At the BLYP level, a neutral Sc vacancy (site 2 of 2) in ordered ScGa0.5Al0.5S3 in R3 (vs. pure elements, 30 atoms/cell) (remark: doubtful: it includes the strain energy of another functional's geometry) shows a defect formation energy of 7.59 eV. According to PBE+D3(BJ), a sheet of ordered GaTe0.5Se0.5 in R3m (3 ML) (remark: doubtful) has an electron affinity of 3.86 eV. According to PBEsol, ZrTiS4 in P21/m has a shortest distance between two atoms of 2.395 Å. At the PBEsol level, a (010)-oriented ordered Ta0.5Nb0.5Al3 surface in C2/m (thickness t = 5.7 Å) shows a surface energy of 2.20 J/m2. According to r2SCAN, a (100)-oriented Li3In surface in I4/mmm (thickness t = 8.4 Å) (remark: doubtful: it includes the strain energy of another functional's geometry) has a surface energy of 0.63 J/m2. At the PBE level, the (110) facet of schiavinatoite (BNbO4) (thickness t = 4.4 Å) (remark: doubtful: it includes the strain energy of another functional's geometry) shows a surface energy of 1.16 J/m2. According to PBE+D3(BJ), a sheet of rhombohedral WS2 (3 ML) (remark: doubtful) has an electron affinity of 3.85 eV. According to RPBE, a (100)-oriented β-Ga2O3 surface (thickness t = 18.2 Å) has an ionization energy of 6.86 eV.